Computed values

Compound  System  Method  Result
KTP-type potassium germanyl phosphate  C dopant on an O site (C<sub>O</sub>), Wyckoff position 4a (0.11, 0.81, 0.53)  r2SCAN with HSE06 band edges  number of unpaired electrons in the +2 charge state 0.00; number of unpaired electrons in the +1 charge state 1; number of unpaired electrons in the 0 charge state 0.00; number of unpaired electrons in the -1 charge state 1; number of unpaired electrons in the -2 charge state 0.00
stannite-type Cu<sub>2</sub>FeGeSe<sub>4</sub> (001)  top layer half a layer of Cu, then 2 Se, from the bulk band edges  HSE06  ionization potential 5.36 eV